Within HSE06 on r2SCAN geometries, Ta-doped β-Ga2O3 (C2/m, 8.33% of Ga sites substituted, 3.2×10²¹ cm⁻³) (charge-neutral periodic doping, site bonded to 6 oxygen atoms, cell fixed to the undoped r2SCAN lattice, no spin-orbit interaction) (remark: not checked against measurements; dopant states pin the Fermi level, so the carrier count is an estimate) is found to have a ΔE_V on doping (host-core aligned) of -0.147 eV, a valence-band-edge spectral weight after doping of 95 %, a Ta character of the VBM of 0.2 %, a difference in valence band edge energy between spin channels (minority minus majority) of 0.005 eV, a CBM shift upon doping, with host-core alignment of -0.017 eV and a remaining spectral weight at the bottom of the conduction band of 68 %. gaseous Ir(PF3)⁻ (anion of: (trifluorophosphine)iridium) was studied in ωB97M-V//ωB97X-D3(BJ) (remark: a ground state's spin is unsure), where its ground state multiplicity M equals 1.